Calculated properties

Y3Cu4Si4 [#71], structure optimized with r2SCAN, axes chosen so that c > b > a / PBEsol + Boltzmann transport with a constant mean free path (remark: not checked against measurements) / three-axis average of the transverse orbital MR at a field-mean free path product of 100 T nm 1.4 % / three-axis average of the transverse orbital MR at a field-mean free path product of 1000 T nm 37 % / orbital magnetoresistance with field parallel to current (average of three axes, B times mean free path = 100 T nm) 0.49 % / orbital magnetoresistance with field parallel to current (average of three axes, B times mean free path = 1000 T nm) 8.8 %
LaAuAl3 [#107], r2SCAN-relaxed structure / HSE06 + Boltzmann transport with a constant mean free path (remark: not checked against measurements) / three-axis average of the transverse orbital MR at a field-mean free path product of 100 T nm 0.61 % / three-axis average of the transverse orbital MR at a field-mean free path product of 1000 T nm 22 % / orbital magnetoresistance with field parallel to current (average of three axes, B times mean free path = 100 T nm) 0.20 % / orbital magnetoresistance with field parallel to current (average of three axes, B times mean free path = 1000 T nm) 7.1 %
Chevrel phase InMo6Se8, r2SCAN-relaxed structure / r2SCAN + Boltzmann transport with a constant mean free path (remark: not checked against measurements) / three-axis average of the transverse orbital MR at a field-mean free path product of 100 T nm 2.2 % / three-axis average of the transverse orbital MR at a field-mean free path product of 1000 T nm 58 % / orbital magnetoresistance with field parallel to current (average of three axes, B times mean free path = 100 T nm) 1.4 % / orbital magnetoresistance with field parallel to current (average of three axes, B times mean free path = 1000 T nm) 37 %
Pt2Ga3 [#164], r2SCAN-relaxed structure / r2SCAN + Boltzmann transport with a constant mean free path (remark: not checked against measurements) / three-axis average of the transverse orbital MR at a field-mean free path product of 100 T nm 0.93 % / three-axis average of the transverse orbital MR at a field-mean free path product of 1000 T nm 30 % / orbital magnetoresistance with field parallel to current (average of three axes, B times mean free path = 100 T nm) 0.46 % / orbital magnetoresistance with field parallel to current (average of three axes, B times mean free path = 1000 T nm) 11 %
CrB-type SrGe, r2SCAN-relaxed structure, c < a < b / r2SCAN+SOC + Boltzmann transport with a constant mean free path (remark: not checked against measurements) / three-axis average of the transverse orbital MR at a field-mean free path product of 100 T nm 1.4 % / three-axis average of the transverse orbital MR at a field-mean free path product of 1000 T nm 52 % / orbital magnetoresistance with field parallel to current (average of three axes, B times mean free path = 100 T nm) 0.29 % / orbital magnetoresistance with field parallel to current (average of three axes, B times mean free path = 1000 T nm) 5.8 %
PdAsS [#198], r2SCAN-relaxed structure / HSE06 + Boltzmann transport with a constant mean free path (remark: not checked against measurements) / three-axis average of the transverse orbital MR at a field-mean free path product of 100 T nm 2.2 % / three-axis average of the transverse orbital MR at a field-mean free path product of 1000 T nm 63 % / orbital magnetoresistance with field parallel to current (average of three axes, B times mean free path = 100 T nm) 0.77 % / orbital magnetoresistance with field parallel to current (average of three axes, B times mean free path = 1000 T nm) 16 %
1T-TiSe2 [#164], r2SCAN-relaxed structure / r2SCAN+SOC + Boltzmann transport with a constant mean free path (remark: not checked against measurements; without dispersion, so weakly bound layers or chains may lie too far apart; it has a gap, or nearly one, in some functional, so may be no metal; the lattice has imaginary phonons at 295 K in one or more functionals) / three-axis average of the transverse orbital MR at a field-mean free path product of 100 T nm 1.9 % / three-axis average of the transverse orbital MR at a field-mean free path product of 1000 T nm 92 % / orbital magnetoresistance with field parallel to current (average of three axes, B times mean free path = 100 T nm) 0.52 % / orbital magnetoresistance with field parallel to current (average of three axes, B times mean free path = 1000 T nm) 13 %
ScRu6P4 [#187], r2SCAN-relaxed structure / HSE06 + Boltzmann transport with a constant mean free path (remark: not checked against measurements) / three-axis average of the transverse orbital MR at a field-mean free path product of 100 T nm 1.6 % / three-axis average of the transverse orbital MR at a field-mean free path product of 1000 T nm 45 % / orbital magnetoresistance with field parallel to current (average of three axes, B times mean free path = 100 T nm) 0.88 % / orbital magnetoresistance with field parallel to current (average of three axes, B times mean free path = 1000 T nm) 24 %
La3HfBi5 [#193], r2SCAN-relaxed structure / r2SCAN + Boltzmann transport with a constant mean free path (remark: not checked against measurements; without dispersion, so weakly bound layers or chains may lie too far apart) / three-axis average of the transverse orbital MR at a field-mean free path product of 100 T nm 2.9 % / three-axis average of the transverse orbital MR at a field-mean free path product of 1000 T nm 41 % / orbital magnetoresistance with field parallel to current (average of three axes, B times mean free path = 100 T nm) 2.0 % / orbital magnetoresistance with field parallel to current (average of three axes, B times mean free path = 1000 T nm) 19 %
CuAl2-type AgIn2, r2SCAN-relaxed structure / r2SCAN+SOC + Boltzmann transport with a constant mean free path (remark: not checked against measurements) / three-axis average of the transverse orbital MR at a field-mean free path product of 100 T nm 3.3 % / three-axis average of the transverse orbital MR at a field-mean free path product of 1000 T nm 75 % / orbital magnetoresistance with field parallel to current (average of three axes, B times mean free path = 100 T nm) 1.9 % / orbital magnetoresistance with field parallel to current (average of three axes, B times mean free path = 1000 T nm) 32 %
ScRh6P4 [#174], r2SCAN-relaxed structure / r2SCAN + Boltzmann transport with a constant mean free path (remark: not checked against measurements) / three-axis average of the transverse orbital MR at a field-mean free path product of 100 T nm 1.1 % / three-axis average of the transverse orbital MR at a field-mean free path product of 1000 T nm 31 % / orbital magnetoresistance with field parallel to current (average of three axes, B times mean free path = 100 T nm) 0.46 % / orbital magnetoresistance with field parallel to current (average of three axes, B times mean free path = 1000 T nm) 11 %
LuPtP [P-6m2], r2SCAN structure / r2SCAN+SOC + Boltzmann transport with a constant mean free path (remark: not checked against measurements; the lattice has imaginary phonons at 295 K in one or more functionals) / three-axis average of the transverse orbital MR at a field-mean free path product of 100 T nm 0.87 % / three-axis average of the transverse orbital MR at a field-mean free path product of 1000 T nm 16 % / orbital magnetoresistance with field parallel to current (average of three axes, B times mean free path = 100 T nm) 0.091 % / orbital magnetoresistance with field parallel to current (average of three axes, B times mean free path = 1000 T nm) 3.0 %
CaPd2Si2 [I4/mmm], r2SCAN structure / HSE06 + Boltzmann transport with a constant mean free path (remark: not checked against measurements) / three-axis average of the transverse orbital MR at a field-mean free path product of 100 T nm 1.2 % / three-axis average of the transverse orbital MR at a field-mean free path product of 1000 T nm 35 % / orbital magnetoresistance with field parallel to current (average of three axes, B times mean free path = 100 T nm) 0.69 % / orbital magnetoresistance with field parallel to current (average of three axes, B times mean free path = 1000 T nm) 19 %
NbCoSi [#62], r2SCAN cell and atomic positions, with c > a > b / LAK + Boltzmann transport with a constant mean free path (remark: not checked against measurements) / three-axis average of the transverse orbital MR at a field-mean free path product of 100 T nm 2.0 % / three-axis average of the transverse orbital MR at a field-mean free path product of 1000 T nm 66 % / orbital magnetoresistance with field parallel to current (average of three axes, B times mean free path = 100 T nm) 0.88 % / orbital magnetoresistance with field parallel to current (average of three axes, B times mean free path = 1000 T nm) 20 %
Li2Ga [Cmcm], r2SCAN structure, axes c < a < b / LAK + Boltzmann transport with a constant mean free path (remark: not checked against measurements) / three-axis average of the transverse orbital MR at a field-mean free path product of 100 T nm 1.2 % / three-axis average of the transverse orbital MR at a field-mean free path product of 1000 T nm 23 % / orbital magnetoresistance with field parallel to current (average of three axes, B times mean free path = 100 T nm) 0.22 % / orbital magnetoresistance with field parallel to current (average of three axes, B times mean free path = 1000 T nm) 7.0 %
post-perovskite NaIrO3, crystal structure from r2SCAN, cell edges a, c, b in order of increasing length / LAK + Boltzmann transport with a constant mean free path (remark: not checked against measurements) / three-axis average of the transverse orbital MR at a field-mean free path product of 100 T nm 1.2 % / three-axis average of the transverse orbital MR at a field-mean free path product of 1000 T nm 32 % / orbital magnetoresistance with field parallel to current (average of three axes, B times mean free path = 100 T nm) 0.85 % / orbital magnetoresistance with field parallel to current (average of three axes, B times mean free path = 1000 T nm) 18 %
ZrMoP [#189], r2SCAN-relaxed structure / PBEsol + Boltzmann transport with a constant mean free path (remark: not checked against measurements) / three-axis average of the transverse orbital MR at a field-mean free path product of 100 T nm 3.5 % / three-axis average of the transverse orbital MR at a field-mean free path product of 1000 T nm 74 % / orbital magnetoresistance with field parallel to current (average of three axes, B times mean free path = 100 T nm) 1.8 % / orbital magnetoresistance with field parallel to current (average of three axes, B times mean free path = 1000 T nm) 30 %
ZrTi2O [#65], r2SCAN-relaxed structure, c < a < b / HSE06 + Boltzmann transport with a constant mean free path (remark: not checked against measurements) / three-axis average of the transverse orbital MR at a field-mean free path product of 100 T nm 1.2 % / three-axis average of the transverse orbital MR at a field-mean free path product of 1000 T nm 32 % / orbital magnetoresistance with field parallel to current (average of three axes, B times mean free path = 100 T nm) 0.49 % / orbital magnetoresistance with field parallel to current (average of three axes, B times mean free path = 1000 T nm) 15 %
Ni3In2S2 [#166], r2SCAN-relaxed structure / r2SCAN+SOC + Boltzmann transport with a constant mean free path (remark: not checked against measurements) / three-axis average of the transverse orbital MR at a field-mean free path product of 100 T nm 2.5 % / three-axis average of the transverse orbital MR at a field-mean free path product of 1000 T nm 58 % / orbital magnetoresistance with field parallel to current (average of three axes, B times mean free path = 100 T nm) 2.0 % / orbital magnetoresistance with field parallel to current (average of three axes, B times mean free path = 1000 T nm) 38 %
NiAsSe [#198], r2SCAN-relaxed structure / r2SCAN + Boltzmann transport with a constant mean free path (remark: not checked against measurements) / three-axis average of the transverse orbital MR at a field-mean free path product of 100 T nm 1.1 % / three-axis average of the transverse orbital MR at a field-mean free path product of 1000 T nm 40 % / orbital magnetoresistance with field parallel to current (average of three axes, B times mean free path = 100 T nm) 0.60 % / orbital magnetoresistance with field parallel to current (average of three axes, B times mean free path = 1000 T nm) 23 %
Y2Ni3Si5 [Ibam], r2SCAN structure, axes c < a < b / r2SCAN + Boltzmann transport with a constant mean free path (remark: not checked against measurements) / three-axis average of the transverse orbital MR at a field-mean free path product of 100 T nm 4.4 % / three-axis average of the transverse orbital MR at a field-mean free path product of 1000 T nm 95 % / orbital magnetoresistance with field parallel to current (average of three axes, B times mean free path = 100 T nm) 2.0 % / orbital magnetoresistance with field parallel to current (average of three axes, B times mean free path = 1000 T nm) 33 %
LaNiAsO [#129], r2SCAN-relaxed structure / r2SCAN+SOC + Boltzmann transport with a constant mean free path (remark: not checked against measurements) / three-axis average of the transverse orbital MR at a field-mean free path product of 100 T nm 0.53 % / three-axis average of the transverse orbital MR at a field-mean free path product of 1000 T nm 30 % / orbital magnetoresistance with field parallel to current (average of three axes, B times mean free path = 100 T nm) 0.20 % / orbital magnetoresistance with field parallel to current (average of three axes, B times mean free path = 1000 T nm) 5.9 %
ScNiP [#62], r2SCAN cell and atomic positions, with c > a > b / r2SCAN + Boltzmann transport with a constant mean free path (remark: not checked against measurements; its Fermi surface is small, so slight doping could change this greatly) / three-axis average of the transverse orbital MR at a field-mean free path product of 100 T nm 7.2 % / three-axis average of the transverse orbital MR at a field-mean free path product of 1000 T nm 230 % / orbital magnetoresistance with field parallel to current (average of three axes, B times mean free path = 100 T nm) 1.4 % / orbital magnetoresistance with field parallel to current (average of three axes, B times mean free path = 1000 T nm) 19 %
Pt2CdZn [#123], r2SCAN-relaxed structure / r2SCAN+SOC + Boltzmann transport with a constant mean free path (remark: not checked against measurements) / three-axis average of the transverse orbital MR at a field-mean free path product of 100 T nm 0.52 % / three-axis average of the transverse orbital MR at a field-mean free path product of 1000 T nm 21 % / orbital magnetoresistance with field parallel to current (average of three axes, B times mean free path = 100 T nm) 0.077 % / orbital magnetoresistance with field parallel to current (average of three axes, B times mean free path = 1000 T nm) 1.9 %
cubic Laves phase YRh2, r2SCAN-relaxed structure / r2SCAN + Boltzmann transport with a constant mean free path (remark: not checked against measurements) / three-axis average of the transverse orbital MR at a field-mean free path product of 100 T nm 2.6 % / three-axis average of the transverse orbital MR at a field-mean free path product of 1000 T nm 64 % / orbital magnetoresistance with field parallel to current (average of three axes, B times mean free path = 100 T nm) 0.75 % / orbital magnetoresistance with field parallel to current (average of three axes, B times mean free path = 1000 T nm) 13 %
CsCl-type LuCd [#221], r2SCAN-relaxed structure / PBEsol + Boltzmann transport with a constant mean free path (remark: not checked against measurements) / three-axis average of the transverse orbital MR at a field-mean free path product of 100 T nm 1.6 % / three-axis average of the transverse orbital MR at a field-mean free path product of 1000 T nm 27 % / orbital magnetoresistance with field parallel to current (average of three axes, B times mean free path = 100 T nm) 0.36 % / orbital magnetoresistance with field parallel to current (average of three axes, B times mean free path = 1000 T nm) 5.9 %
Au3Cd5 [I4/mcm], r2SCAN structure / r2SCAN + Boltzmann transport with a constant mean free path (remark: not checked against measurements) / three-axis average of the transverse orbital MR at a field-mean free path product of 100 T nm 4.2 % / three-axis average of the transverse orbital MR at a field-mean free path product of 1000 T nm 70 % / orbital magnetoresistance with field parallel to current (average of three axes, B times mean free path = 100 T nm) 2.9 % / orbital magnetoresistance with field parallel to current (average of three axes, B times mean free path = 1000 T nm) 39 %
SrAu3In3 [#59], structure optimized with r2SCAN, axes chosen so that c > b > a / PBEsol + Boltzmann transport with a constant mean free path (remark: not checked against measurements) / three-axis average of the transverse orbital MR at a field-mean free path product of 100 T nm 4.7 % / three-axis average of the transverse orbital MR at a field-mean free path product of 1000 T nm 83 % / orbital magnetoresistance with field parallel to current (average of three axes, B times mean free path = 100 T nm) 2.8 % / orbital magnetoresistance with field parallel to current (average of three axes, B times mean free path = 1000 T nm) 32 %
Mg4Rh7P6 [#229], r2SCAN-relaxed structure / LAK + Boltzmann transport with a constant mean free path (remark: not checked against measurements) / three-axis average of the transverse orbital MR at a field-mean free path product of 100 T nm 0.82 % / three-axis average of the transverse orbital MR at a field-mean free path product of 1000 T nm 20 % / orbital magnetoresistance with field parallel to current (average of three axes, B times mean free path = 100 T nm) 0.40 % / orbital magnetoresistance with field parallel to current (average of three axes, B times mean free path = 1000 T nm) 9.2 %
ScAuSi [#187], r2SCAN-relaxed structure / HSE06 + Boltzmann transport with a constant mean free path (remark: not checked against measurements) / three-axis average of the transverse orbital MR at a field-mean free path product of 100 T nm 1.2 % / three-axis average of the transverse orbital MR at a field-mean free path product of 1000 T nm 96 % / orbital magnetoresistance with field parallel to current (average of three axes, B times mean free path = 100 T nm) 0.068 % / orbital magnetoresistance with field parallel to current (average of three axes, B times mean free path = 1000 T nm) 1.5 %
Mo3Te4 [R-3], r2SCAN structure / r2SCAN+SOC + Boltzmann transport with a constant mean free path (remark: not checked against measurements; its Fermi surface is small, so slight doping could change this greatly) / three-axis average of the transverse orbital MR at a field-mean free path product of 100 T nm 4.3 % / three-axis average of the transverse orbital MR at a field-mean free path product of 1000 T nm 120 % / orbital magnetoresistance with field parallel to current (average of three axes, B times mean free path = 100 T nm) 1.8 % / orbital magnetoresistance with field parallel to current (average of three axes, B times mean free path = 1000 T nm) 36 %
Li2PdH2 [#139], r2SCAN-relaxed structure / PBEsol + Boltzmann transport with a constant mean free path (remark: not checked against measurements) / three-axis average of the transverse orbital MR at a field-mean free path product of 100 T nm 1.0 % / three-axis average of the transverse orbital MR at a field-mean free path product of 1000 T nm 41 % / orbital magnetoresistance with field parallel to current (average of three axes, B times mean free path = 100 T nm) 1.1 % / orbital magnetoresistance with field parallel to current (average of three axes, B times mean free path = 1000 T nm) 48 %